r2SCAN+U gives Ce4ReBr5 in C2/m an ω$_p$ of 1.29 eV, a square root of the mean-square Fermi velocity of 2.49 ×10⁵ m/s, a λ × ρ$_0$ of 80.5 ×10⁻¹⁶ Ω m², a plasma frequency along the direction where it is lowest of 0.24 eV, a maximum Drude plasma frequency of 2.03 eV and a figure of merit ρλ along the optimal transport axis of 34.7 ×10⁻¹⁶ Ω m².

DFT-r2SCAN predicts that orthorhombic HfCrAl$_4$ in Pmma has a total magnetic moment per atom of 0.0 Bohr magnetons per atom.